{"formula": "BaCoP2O7", "sg": "P-1", "case": "N substituting for O (site 2 of 7), doped with 3.57% nitrogen", "xc": "r2SCAN+rVV10", "net μ_spin per cell [Bohr magnetons]": 13, "largest on-site spin moment [Bohr magnetons]": 2.787}
{"formula": "Y2Ni4SnGe3", "sg": "P-4m2", "xc": "rVV10", "density of states within about 0.4 eV of the Fermi energy [states/eV per atom]": 0.580}
{"formula": "MoBr3", "sg": "Pmmn", "xc": "rVV10", "largest on-site spin moment [Bohr magnetons]": 1.767}
{"formula": "Hf4CuP", "sg": "P4/mcc", "xc": "PBEsol", "formation enthalpy [eV per atom]": -0.58}
{"formula": "In3Ga3Al2Sb8", "sg": "Cm", "case": "Pb substituting for Ga (site 1 of 3), 1 in 9", "xc": "PET-OMAD-S+D3(BJ) (machine-learned potential)", "energy of substitution [eV]": 0.89}
{"formula": "Ag2Al", "sg": "C2/c", "case": "(001) surface, thickness t = 9.2 Å", "xc": "r²SCAN", "density of states within about 0.2 eV of the Fermi energy [states/eV per atom]": 0.343}
{"formula": "CaMn2NAs", "sg": "Cmcm", "xc": "optB88-vdW+U", "calculated largest spacing between adjacent energy levels near the Fermi level [eV]": 0.926, "calculated energy separation between the highest filled and lowest empty states [eV]": 0.926}
{"formula": "Mg2PbSnTe4", "sg": "P2/m", "xc": "PBEsol", "bulk modulus K [GPa]": 48}
{"formula": "TiAl (titanium aluminide)", "sg": "R-3m", "case": "(0001) surface, thickness t = 9.1 Å", "xc": "SevenNet-0 (machine-learned potential)", "surface energy per unit area [J/m²]": 0.85}
{"formula": "Co2Ni", "sg": "I4/mmm", "case": "(110) surface, thickness t = 3.4 Å", "xc": "PBEsol", "density of states within about 0.2 eV of the Fermi energy [states/eV per atom]": 1.386, "spin polarization ratio near the Fermi energy [%]": -74.40, "largest on-site spin moment [Bohr magnetons]": 1.854}
{"formula": "ilmenite-type zinc metagermanate", "sg": "R-3", "case": "Pt substituting for Zn, 1 out of 8", "xc": "PBEsol", "remark": "doubtful", "calculated largest spacing between adjacent energy levels near the Fermi level [eV]": 1.065}
{"formula": "Y3Al", "sg": "Pm-3m", "case": "(111) surface, thickness t = 5.4 Å", "xc": "r2SCAN+rVV10", "workfunction [eV]": 3.64}